Computed values

| formula | symmetry | functional | result |
|---|---|---|---|
| N$_{3}$Sr$_{2}$Ta | Cmc2$_{1}$ | r²SCAN shifted to the HSE06 gap | RI (long-wavelength limit) 2.22; optical permittivity ε$_{opt}$ 4.92; n(589 nm) 2.31; static electronic birefringence 0.075; 589 nm birefringence 0.086; constringence 17 |
| Ba2Ni2Au | Immm | DFT (r2SCAN) | shear modulus μ 13.4 GPa; elastic modulus (E) 34.8 GPa; Poisson ratio (ν) 0.30; D$_{calc}$ 8.00 g/cm3; bulk modulus −V(∂P/∂V) 19.3 GPa; universal elastic anisotropy (A$_{U}$) 4.7 |
| CaCuO$_{7}$P$_{2}$ | P2$_{1}$/c | DFT (r2SCAN) | a-axis hole effective mass 2.0 m_e |
| Cl$_{9}$Mg$_{2}$Rb$_{3}$Sn | P$\bar{3}$m1 | r²SCAN+rVV10 | average QTAIM atomic volume of Rb 29.2 Å^3; average QTAIM atomic volume of Mg 5.5 Å^3; average QTAIM atomic volume of Sn 20.2 Å^3; average QTAIM atomic volume of Cl 32.3 Å^3 |